First-principles data

* [Sn(C$_{2}$H$_{3}$O$_{2}$)$_{2}$(OH)$_{2}$(H$_{2}$O)$_{2}$](aq), octahedral, singlet, ligand bound by 2 carboxyl O; ligand, in any protonation state: acetate: ωB97M-V/SMD//B3LYP-D4 with no outer waters minimum Wiberg bond order between Sn and a carboxyl O of the ligand 0.42, max WBI(Sn–O_carboxyl) 0.44, smallest Sn–O(hydroxide) Wiberg bond index (WBI) 0.63, highest Wiberg bond index (WBI) between Sn and a hydroxide ligand 0.64, Wiberg bond index (WBI) of the Sn–water bond 0.35